Calculated properties

We ran DFT-r2SCAN on CuYSeS in P3m1 and found that its hole mass (in the ab plane) is 0.60 m_e and its hole mass (along c) is 1.1 m_e. When FeSrCsF6 in Imma is calculated with r2SCAN+U, the hole mass (along c) is 16 m_e, the hole mass (along b) is 25 m_e and the hole mass (along a) is 43 m_e. We ran r2SCAN+rVV10 on MnKSb in P4/nmm and found that its hole mass (in the ab plane) is 0.51 m_e. We ran DFT-r2SCAN on GaBe2NaF8 in C2/m and found that its hole mass (along b) is 3.0 m_e and its hole mass (at 16° from [101]) is 14 m_e. We ran DFT-r2SCAN on NiK3H5 in P4/mbm and found that its hole mass (in the ab plane) is 30 m_e and its hole mass (along c) is 26 m_e. When Cs2CaCuCl6 in I4/mmm is calculated with r2SCAN+rVV10, the hole mass (in the ab plane) is 4.6 m_e. When Ba2PF in P3m1 is calculated with r2SCAN+rVV10, the hole mass (in the ab plane) is 3.6 m_e. When C6H14Ge3N2O6 in P21212 is calculated with r2SCAN+rVV10, the hole mass (along a) is 6.0 m_e and the hole mass (along b) is 6.9 m_e. When Au2SrGeSe2S2 in C2 is calculated with r2SCAN+rVV10, the hole mass (at 4° from the normal to the bc plane) is 0.34 m_e, the hole mass (along b) is 0.50 m_e and the hole mass (at 4° from c) is 1.9 m_e. We ran r2SCAN+rVV10 on TaHgI6 in C2/m and found that its hole mass (along [101]) is 0.12 m_e, its hole mass (along [10−1]) is 6.2 m_e and its hole mass (along b) is 14 m_e. We ran r2SCAN+rVV10 on C6H4ClIO in P21/c and found that its hole mass (along b) is 2.0 m_e, its hole mass (along c) is 2.0 m_e and its hole mass (normal to the bc plane) is 20 m_e. When C12H17NO4 in P-1 is calculated with r2SCAN+rVV10, the hole mass (at 14° from a) is 4.4 m_e, the hole mass (at 15° from the normal to the ab plane) is 8.6 m_e and the hole mass (at 8° from b) is 30 m_e.